Calculated properties

Calculations on AlGa₂B₂As₅ in Cm (under biaxial strain of +1% in the (010) plane) with B3PW91 yield a theoretical band gap of 1.56 eV.

Calculations on ScCoCuSn intermetallic in F-43m with GGA-PBEsol yield an incompressibility of 137 GPa.

Calculations on Sb₈S₉ in R-3m (-2.4% uniaxial deformation along [1-100], cell otherwise fixed) with SevenNet-l3i5+D3(BJ) (machine-learned potential) yield a strain energy per atom of 3.880 meV per atom and a σ (uniaxial, tension positive) of -2.204 GPa.

With r2SCAN meta-GGA, we obtain for WMoRuCo₅ intermetallic in C2 (-0.8% uniaxial strain parallel to [010]) a lattice parameter along the a axis of 9.695 Å, a b lattice parameter of 8.833 Å, a length of lattice vector c of 6.586 Å, a ρ_calc of 12.01 g/cm^3, a mean nearest-neighbour distance of 2.486 Å and a minimum first-shell distance around Ru of 2.477 Å.